Simulation summary

formula & symmetry & system & theory & remark & result & expt. \\
\hline
orthorhombic Sc$_{4}$Ga$_{3}$Ge & Pmm2, orthorhombic & point defect Si$_{\mathrm{Ga}}$ (site 1 of 3), substituted fraction x = 1/12 & r2SCAN meta-GGA & - & substitutional energy -0.4 eV & - \\
Mg3CrPt12 & P4/mmm & Co substituting for Pt (site 3 of 5), 1 in 24 & GGA-PBEsol & - & substitutional energy 1.0 eV & - \\
orthorhombic MgZn$_{2}$S$_{2}$Se & Imm2, orthorhombic & - & SOGGA & - & conduction-band effective mass 0.17 m_0 & - \\
rhombohedral double perovskite La$_{2}$MnNiO$_{6}$ & - & - & DFT-LDA & - & largest atomic spin magnetic moment 2.789 μB & La2MnNiO6 (double perovskite): ordered moment 3 μB (ceramic, for Mn, neutron diffraction) \\
Li2BaNb2O7 & I4/mmm & neutral Li-on-Nb antisite, 24-atom cell & GGA-PBEsol & doubtful & net spin magnetic moment per cell 4 μB; largest atomic spin magnetic moment 0.811 μB & - \\
Pb6S2SeTe3 & C2 & neutral Se-on-S antisite (site 1 of 2), 36-atom cell, from the pure elements & GGA-PBEsol & - & formation enthalpy 0.0 eV & - \\
rhombohedral Ba$_{2}$Pd$_{6}$SiAs & R$\bar{3}$m, rhombohedral & - & GGA-PBEsol & - & DOS within ~0.2 eV of E$_{F}$ 0.404 states/eV per atom; modulus of rigidity (Hill average) 27.37 GPa; modulus of elasticity (Hill average) 75.25 GPa; C$_{11}$ 152.4 GPa; C$_{12}$ 77.83 GPa; C$_{13}$ 76.64 GPa & - \\
tetragonal CuLi$_{4}$ & I4/m, tetragonal & - & OFR2 & - & DOS within ~0.4 eV of E$_{F}$ 0.387 states/eV per atom & - \\
rhombohedral Ag$_{3}$Ga$_{2}$Al$_{6}$ & R$\bar{3}$m, rhombohedral & neutral point defect V$_{\mathrm{Al}}$ (next to 9 Al and 3 Ga), 44-atom supercell, referenced to the pure elements & MACE-MPA-0 (machine-learned potential) & - & formation enthalpy 0.4 eV & - \\
cubic NbRhNi$_{4}$ & F$\bar{4}$3m, cubic & point defect Pd$_{\mathrm{Rh}}$, substituted fraction x = 1/4 & DFT-LDA & - & DOS within ~0.4 eV of E$_{F}$ 1.145 states/eV per atom & - \\
Sc6GeTe2S3 & C2 & - & HSE06 hybrid DFT & - & DOS within ~0.4 eV of E$_{F}$ 0.372 states/eV per atom; ΔH$_{mix}$ relative to Sc$_{6}$GeS$_{5}$ (C2/m) and Sc$_{6}$GeTe$_{5}$ (C2/m) 70.25 meV atom⁻¹ & - \\
monoclinic Sn$_{2}$ZrF$_{8}$ & C2/m, monoclinic & - & rev-vdW-DF2 & - & average Sn nearest-neighbor distance 2.167 Å & - \\
Cs2Al2P2S & C2/m & (010) surface, 4.0 Å film & WC & - & EA 1.7 eV & - \\
monoclinic Sc$_{6}$GeSe$_{2}$S$_{3}$ & C2/m, monoclinic & neutral point defect V$_{\mathrm{Se}}$, 36-site supercell & GGA-PBEsol & - & DOS within ~0.4 eV of E$_{F}$ 0.453 states/eV per atom & - \\
trigonal TaNbW$_{2}$Se$_{8}$ & P3m1, trigonal & - & OFR2 & - & DOS within ~0.4 eV of E$_{F}$ 0.379 states/eV per atom & - \\
trigonal RuNiCu$_{8}$Al$_{2}$ & P3m1, trigonal & point defect Pt$_{\mathrm{Ni}}$, substituted fraction x = 1/4 & r2SCAN meta-GGA & - & substitutional energy -0.4 eV & - \\
cubic WMn$_{2}$Si & Fm$\bar{3}$m, cubic & point defect Nb$_{\mathrm{W}}$, substituted fraction x = 1/8 & r2SCAN meta-GGA & - & DOS within ~0.4 eV of E$_{F}$ 0.530 states/eV per atom & - \\
(100)-oriented orthorhombic Ta$_{2}$Ge surface & Pnma, orthorhombic & 6.8 Å thick layer & r2SCAN+SOC & - & DOS within ~0.2 eV of E$_{F}$ 0.593 states/eV per atom & - \\
(010)-oriented monoclinic PdNiGe$_{2}$ surface & P2$_{1}$/m, monoclinic & 7.0 Å thick layer & GGA-PBEsol & - & work function Φ 4.6 eV & - \\
SrMgCu2Si2 & P-3m1 & Ag substituting for Mg, 1 in 4 & DFT-LDA & - & substitutional energy 0.7 eV & - \\
monoclinic SrB$_{2}$S$_{4}$ & P2/m, monoclinic & - & HSE06 hybrid DFT & - & calculated largest gap near E$_{F}$ 3.488 eV; calculated energy gap between occupied and unoccupied states 3.488 eV & - \\
(11$\bar{2}$0)-oriented trigonal CaSnTeO$_{6}$ surface & P312, trigonal & 5.3 Å thick layer & r2SCAN meta-GGA & - & surface energy γ 1.4 J/m2 & - \\
(010)-oriented monoclinic SnGe$_{3}$Se$_{3}$Te surface & Cm, monoclinic & 6.1 Å thick layer & PET-OMat-S (machine-learned potential) & - & surface energy γ 0.3 J/m2 & - \\
cubic Ba$_{2}$MoWO$_{6}$ & Fm$\bar{3}$m, cubic & - & r2SCAN meta-GGA & doubtful & spin polarisation near the Fermi level -58.33 %; ΔH$_{mix}$ relative to BaMoO$_{3}$ (Pm$\bar{3}$m) and BaWO$_{3}$ (Pm$\bar{3}$m) -59.76 meV atom⁻¹ & - \\